At the DFT-PBE level, the palladium platinum selenide Pd6Pt2Se (space group Cmmm, no. 65) shows an atomic volume of 16.1 Å^3/atom.
According to DFT-PBE, the gold iridium fluoride AuIrF8 (space group P2/m, no. 10) has an atomic volume of 16.3 Å^3/atom.
According to DFT-r2SCAN, the cesium tin iodide CsSnI3 (space group C2/m, no. 12) has an E_form of -1.02 eV/atom.
At the r2SCAN+rVV10 level, SbSe2Tl (space group P-1, no. 2) shows a bulk modulus B0 of 24 GPa.
According to PBEsol+DMFT at 600 K with a fixed double counting, paramagnetic, the niobium cobalt boride Nb2CoB2 (space group P4/mbm, no. 127) (double counting: fixed, kelvin: 600) has a DMFT-calculated electronic gap of the paramagnet of 0.0 eV, a mass enhancement m*/m from DFT+DMFT of 2.7, a linear specific-heat coefficient γ (DMFT, per f.u.) of 59.8 mJ/(mol K²), a max. long-lived local moment mz (DMFT, PM phase) of 1.1 μB and a largest equal-time local moment ⟨m_z²⟩^(1/2) from dynamical mean-field theory (DMFT) of 1.70 μB.
At the DFT-r2SCAN level, the molybdenum rhenium oxide MoRe3O8 (space group P1, no. 1) shows an E_form of -1.70 eV/atom.
At the r2SCAN linear response level, low-temperature phase BiMn (transition: Curie) shows a mean-field Curie temperature from linear-response theory of 756 K, a linear-response Curie–Weiss temperature ΘCW of 756 K and a magnon bandwidth from linear-response theory of 171 meV.
At the DFT-r2SCAN level, TaRh2 intermetallic (space group Pnma, no. 62) shows a ρ_calc of 14.16 g cm⁻³, a cohesive energy of 6.90 eV/atom and a DOS(EF) of 0.427 per eV per atom.
At the DFT-r2SCAN level, the molybdenum chromium boride MoCrB4 (space group P-6m2, no. 187) shows a shear modulus of 238 GPa and a modulus of elasticity in tension of 558 GPa.
According to DFT-PBE, the lanthanum tin chloride La2SnCl2 (space group P-3m1, no. 164) has an atomic volume of 31.3 Å^3/atom.
According to DFT-r2SCAN, KNaPt3Cu intermetallic (space group R3m, no. 160) has a total magnetic moment per atom of 0.00 μ_B/atom.
At the DFT-r2SCAN level, BaO4Sb2 (space group C2/c, no. 15) shows a ρ_calc of 5.95 g cm⁻³, a decomposition energy (negative if stable) of 51 meV/atom and a cohesive energy of 4.57 eV/atom.